First-principles data

Rh4Pb5 (space group Fmmm) (r2SCAN-relaxed structure, a < b < c) was studied in r2SCAN meta-GGA, where its product ρλ of resistivity and mean free path (constant mean free path, along a) equals 34.4 ×10⁻¹⁶ Ω m², its product ρλ of resistivity and mean free path (constant mean free path, along b) equals 35.3 ×10⁻¹⁶ Ω m², its product ρλ of resistivity and mean free path (constant mean free path, along c) equals 18.3 ×10⁻¹⁶ Ω m² and its product ρλ of resistivity and mean free path (constant mean free path, from the conductivity's mean over directions) equals 26.8 ×10⁻¹⁶ Ω m².
L12 Mg3In (space group Pm-3m) was studied in RPBE (remark: not checked against measurements), where its product ρλ of resistivity and mean free path (constant mean free path) equals 9.13 ×10⁻¹⁶ Ω m².
fcc copper was studied in RPBE (remark: not checked against measurements), where its product ρλ of resistivity and mean free path (constant mean free path) equals 6.92 ×10⁻¹⁶ Ω m².
Hf5CuSb3 (space group P63/mcm) (r2SCAN structure) was studied in DFT (PBEsol), where its product ρλ of resistivity and mean free path (constant mean free path, along a) equals 37.9 ×10⁻¹⁶ Ω m², its product ρλ of resistivity and mean free path (constant mean free path, along c) equals 12.3 ×10⁻¹⁶ Ω m² and its product ρλ of resistivity and mean free path (constant mean free path, from the conductivity's mean over directions) equals 22.4 ×10⁻¹⁶ Ω m².
Within r2SCAN meta-GGA, ScCu4Sn (space group F-43m) (r2SCAN-optimized geometry) (remark: the lattice has imaginary phonons at 295 K in one or more functionals) is found to have a product ρλ of resistivity and mean free path (constant mean free path) of 12.4 ×10⁻¹⁶ Ω m².
ZrNiGa (space group P-62m) was studied in TASK (remark: not checked against measurements; the lattice has imaginary phonons at 295 K in one or more functionals), where its product ρλ of resistivity and mean free path (constant mean free path, along a) equals 277 ×10⁻¹⁶ Ω m², its product ρλ of resistivity and mean free path (constant mean free path, along c) equals 9.00 ×10⁻¹⁶ Ω m² and its product ρλ of resistivity and mean free path (constant mean free path, averaged over directions) equals 25.3 ×10⁻¹⁶ Ω m².
Within HSE06 hybrid DFT, CaGe (space group Cmcm) (r2SCAN structure, axes c < a < b) is found to have a product ρλ of resistivity and mean free path (constant mean free path, along a) of 32.3 ×10⁻¹⁶ Ω m², a product ρλ of resistivity and mean free path (constant mean free path, along b) of 54.5 ×10⁻¹⁶ Ω m², a product ρλ of resistivity and mean free path (constant mean free path, along c) of 21.4 ×10⁻¹⁶ Ω m² and a product ρλ of resistivity and mean free path (constant mean free path, from the conductivity's mean over directions) of 31.2 ×10⁻¹⁶ Ω m².
Within LAK, Li2IrIn (space group F-43m) (remark: not checked against measurements) is found to have a product ρλ of resistivity and mean free path (constant mean free path) of 11.5 ×10⁻¹⁶ Ω m².
Lu5NiPb3 (space group P63/mcm) (r2SCAN structure) was studied in LAK, where its product ρλ of resistivity and mean free path (constant mean free path, along a) equals 29.2 ×10⁻¹⁶ Ω m², its product ρλ of resistivity and mean free path (constant mean free path, along c) equals 16.3 ×10⁻¹⁶ Ω m² and its product ρλ of resistivity and mean free path (constant mean free path, from the conductivity's mean over directions) equals 23.1 ×10⁻¹⁶ Ω m².
Within DFT (PBEsol), BaZn2 (space group C2/c) (r2SCAN-optimized geometry, lattice parameters a > b > c) (remark: in the main functional it relaxed into a higher symmetry) is found to have a product ρλ of resistivity and mean free path (constant mean free path, from the conductivity's mean over directions) of 20.2 ×10⁻¹⁶ Ω m².
1T-Nb2CS2 (space group P-3m1) (r2SCAN structure) was studied in r2SCAN + SOC (remark: without dispersion, so weakly bound layers or chains may lie too far apart), where its product ρλ of resistivity and mean free path (constant mean free path, along a) equals 13.6 ×10⁻¹⁶ Ω m², its product ρλ of resistivity and mean free path (constant mean free path, along c) equals 318 ×10⁻¹⁶ Ω m² and its product ρλ of resistivity and mean free path (constant mean free path, from the conductivity's mean over directions) equals 20.0 ×10⁻¹⁶ Ω m².
MnP-type PdSi (space group Pnma) was studied in r2SCAN meta-GGA (remark: not checked against measurements), where its product ρλ of resistivity and mean free path (constant mean free path, along a) equals 10.9 ×10⁻¹⁶ Ω m², its product ρλ of resistivity and mean free path (constant mean free path, along b) equals 15.3 ×10⁻¹⁶ Ω m², its product ρλ of resistivity and mean free path (constant mean free path, along c) equals 16.4 ×10⁻¹⁶ Ω m² and its product ρλ of resistivity and mean free path (constant mean free path, averaged over directions) equals 13.8 ×10⁻¹⁶ Ω m².